DFT results

4H-CSi (P6₃mc), substitutional Al on the C site (Al_C), h configuration on the C sublattice, M(q = +1) = 2 μ_B, M(q = 0) = 1 μ_B
functional: DFT-HSE06
remark: the same atoms are lower as another defect; the spin is unsure; such values missed their lab check
full width at half maximum of the emission band at 0 K for electron capture at charge +1: 0.37 eV
PL band width W(0 K) for hole capture by the 0 state: 0.38 eV

monoclinic HfO2 (P21/c), Ti on Hf's site next to interstitial H, net spin 0 μB at charge +1 and 1 μB at charge 0, in a metastable form at charge +1
functional: DFT-r2SCAN
remark: the host also self-traps holes; such values missed their lab check
PL band width W(0 K) for hole capture by the 0 state: 0.52 eV

c-Si, Pt–S defect pair (Pt_Si–S_Si), total spin moment of 1 μB in the -1 charge state and 0 μB in the -2 charge state, with a metastable structure in the -1 charge state
functional: DFT-HSE06
remark: it has rearranged away from the named sites; one charge is never the lowest (negative U); such values missed their lab check
full width at half maximum of the emission band at 0 K for electron capture at charge -1: 0.12 eV
PL band width W(0 K) for hole capture by the -2 state: 0.06 eV